A Ga atom (bonded to 4 O; 3.64 Å from the defect) at an O vacancy holding two H (charge +2; as one H on metal and a hydroxyl; the missing O was bonded to 2 Ga and 1 Zn; nearest metals Ga at 1.6 Å, Zn at 2.7 Å, Ga at 2.8 Å, Ga at 2.8 Å and Ga at 3.1 Å) in amorphous In-Ga-Zn-O (In:Ga:Zn = 1:2:1) was studied in r²SCAN (remark: not checked against measurements; a learned potential made the glass; without the cell's charged background, about 0.2 eV higher per unit of positive charge; with the core hole its sign may differ), where its initial-state Ga 1s core-level shift (CLS) from the mean Ga binding energy in the defect-free film equals 0.00 eV and its initial-state Ga 1s core-level binding energy shift relative to the same atom in the defect-free structure equals -0.30 eV.
the reaction MoO2(acac)2* → MoO(acac)2* + O* on Mo(111) (acac: acetylacetonate) was studied in optB88-vdW//rev-vdW-DF2 (remark: this method puts whole depositions too far uphill), where its energy change of the surface reaction, each species adsorbed on its own equals -0.79 eV.
Within HSE06+D3(BJ), the O interstitial near the amorphous SiO2/monolayer MoS2 interface (0.1 Å into the monolayer MoS2 from interface 1, bonded to 1 S at charge 0, bonded to 1 S at charge -2) (remark: one site in one model; one charge is only metastable; includes a wider rearrangement of the stack; not converged with the cell's size; a charge may be bound only by the small cell; this method missed its lab check) is found to have a vertical charge transition level (-2 → -1, at the charge--2 geometry) above the valence band edge of monolayer MoS2 of 2.16 eV, a relaxation energy after the vertical transition from charge -2 to -1 of 0.24 eV and a total mass-weighted displacement, -1/-2 of 3.2 amu^½ Å.
Within r2SCAN on HSE06 geometries, a Cd-for-Si substitution (CdSi) in α-quartz silica in P3221 (charge +1, spin 3/2, about C1 symmetry, nucleus: O with 1 Si at 1.59 Å and 1 Cd at 2.02 Å, 2.58 Å from the atom with the most spin) (remark: a lower, rearranged state exists; in a test radical the isotropic part was over 25% off the all-electron value) is found to have a ¹⁷O A_iso of -17.3 MHz and an anisotropic part b of the ¹⁷O hyperfine interaction (A∥ = a_iso + 2b) of -5.18 MHz.
Se replacing a dangling-bond N atom whose three back-bonds go to Ga, near the HfO2/GaN(0001) interface (interface 2 (HfO2 on N-polar GaN(000-1)), 1.2 Å into the GaN) was studied in HSE (remark: one site in one model; not checked against measurements), where its passivation reaction energy (negative if exothermic) exchanging atoms with trigonal Se and N2 molecules (Fermi level at mid-gap of GaN) equals -0.15 eV.
perovskite CaTiO3 with 3 Nd for Ca and 3 Al for Ti in 8 formula units (one quasi-random cell, stress-free, space group P1, pseudocubic axes a ≤ b ≤ c) was studied in GGA-PBEsol (remark: not checked against measurements; the perovskite cell's tilts and polarity may come from its cation order; includes local shifts around the defects), where its mean polar displacement Δ_Ti along a equals 0.002 Å, its polar displacement parallel to b averaged over titanium sites equals 0.032 Å and its average polar displacement of Ti along c equals 0.038 Å.
Within r2SCAN on HSE06 geometries, a Ti-for-Zr substitution next to interstitial O (Ti_Zr–O_i) in monoclinic zirconia in P21/c (charge -1, spin 1/2, about C1 symmetry, nucleus: O with 2 O at 2.04 to 2.34 Å and 3 Zr at 2.13 to 2.32 Å, part of the defect and with the most spin) (remark: this charge is never the stable one) is found to have an e²qQ/h for ¹⁷O of -7.92 MHz and a net spin within the atom's Voronoi cell of 0.565 electrons.
Hf0.5Zr0.5O2:Zn (Pca2₁, 3.12% cation-site substitution, 1.56% of O sites vacant for charge balance) (-2% biaxial strain relative to the polar phase's (001) plane, lowest-energy orientation for this phase, one Zr16Hf15ZnO63 SQS cell) was studied in HSE06 on r2SCAN+rVV10 geometries (remark: not checked against measurements), where its offset of the highest occupied level from that of the polar Pca2_1 film, aligned at the anions equals -0.03 eV and its E_CBM − E_CBM(polar Pca21 film), aligned at the anions equals -0.06 eV.